According to DFT (r2SCAN), the (100) surface of LaRu2Si2N in I4/mmm (6.1 Å film) has an average nearest-neighbor distance of 2.090 angstrom, a z_max − z_min of the slab's atomic positions of 4.103 angstrom and a shortest interatomic contact of 1.731 angstrom.
According to DFT (r2SCAN), the point defect V_Al^{×} (site 1 of 2) in Ga3Al2As4Sb in Cm (30-atom supercell, referenced to the pure elements) has an E_form of 3.78 eV.
According to DFT-LDA, the (001) surface of Ti2Nb in I4/mmm (17.5 Å film) has an electronic DOS in a window of about ±0.2 eV centered on the Fermi energy of 1.746 states/eV per atom.
At the hybrid DFT (HSE06) level, a (100)-oriented Ruddlesden-Popper distrontium titanate surface (9.7 Å thick film) shows a CBM depth below vacuum of 1.46 eV.
At the DFT-LDA level, In5AlN2As4 in P3m1 shows an electronic DOS in a window of about ±0.4 eV centered on the Fermi energy of 0.097 states/eV per atom.
According to PET-OMAD-S (machine-learned potential), Ta2CuPtPd12 in I4/mmm has an atomic volume of 14.6 Å³ per atom.
At the DFT (PBEsol) level, the point defect Ga_Zn in Ba2ZnAs2 in C2/c (substitution level 1/6) (remark: doubtful) shows a total spin magnetic moment of the cell of 0.024 μB and a largest local magnetic moment (spin contribution) of 0.000 μB.
According to DFT (PBEsol), Sc5AuAl4 in P4/mmm has an electronic DOS in a window of about ±0.4 eV centered on the Fermi energy of 0.683 states/eV per atom.
According to r2SCAN+SOC, a (311)-oriented Cu3Au-type PdCu3 surface (4.4 Å thick film) (remark: doubtful) has an electronic DOS in a window of about ±0.2 eV centered on the Fermi energy of 0.277 states/eV per atom.
At the vdW-DF-C09 level, the (10-11) surface of Au7Ag6 in R-3m (4.6 Å film) (remark: doubtful: the k-mesh, or the interpolation on it, may be too coarse) shows an electronic DOS in a window of about ±0.2 eV centered on the Fermi energy of 0.249 states/eV per atom.
According to r2SCAN+D3(BJ), a neutral S interstitial in HfSnPt2S8 in P1 (24-atom cell, from the pure elements) has an E_form of 1.18 eV.
At the hybrid DFT (HSE06) level, the (001) surface of Ba5As2 in C2/c (8.6 Å film) (remark: doubtful: it includes the strain energy of another functional's geometry) shows a γ_surf of 0.40 J m⁻².